First-principles data

PET-OMAD-S+D3(BJ) (machine-learned potential) gives rhombohedral As2Au3CsRb2 (space group R-3m, No. 166) an E_f of -0.42 eV per atom.
GGA-PBEsol predicts that tetragonal ordered Ba0.5Ca2.5GaO (space group I4/mmm, No. 139) has an E_f of -1.36 eV per atom.
SG4 gives SrLi2Al3 (space group P6/mmm) an E_f of -0.17 eV per atom.
DFT-LDA gives monoclinic AgLiP2 (space group C2/m, No. 12) (remark: doubtful: it includes the strain energy of another functional's geometry) an E_f of -0.18 eV per atom.
r²SCAN gives Ti3VC2As2 (space group P3m1) an E_f of -0.96 eV per atom.
r2SCAN+SOC gives rhombohedral CdN2Sn (space group R-3m, No. 166) an E_f of 0.24 eV per atom.
WC gives tetragonal Al5Co4Ru (space group P4/mmm, No. 123) (remark: doubtful: it includes the strain energy of another functional's geometry) an E_f of -0.59 eV per atom.
MACE-MPA-0 (machine-learned potential) gives orthorhombic Co3NiRh2Ti2 (space group Fmmm, No. 69) an E_f of -0.42 eV per atom.